DFT results

compound & space group & system & method & remark & maximum distance from Pt to its first-shell neighbors [Å] & strain averaged over the two transverse directions [%] \\
\hline
VCrPt$_{4}$ & Pmmm & ε_[010] = -1.5%, uniaxial & DFT (r2SCAN) & doubtful & 2.891 & 0.605 \\